## reaction Ru(CH3NC(CH3)NCH2)(Me-amd)(CO)2* → Ru(Me-amd)(CO)2* + CH3NC(CH3)NCH2* on Ru(10-15), Me-amd: N,N'-dimethylacetamidinate
RPBE//rev-vdW-DF2 results
remark: this method puts whole depositions too far uphill
reaction energy (each species adsorbed separately): -2.01 eV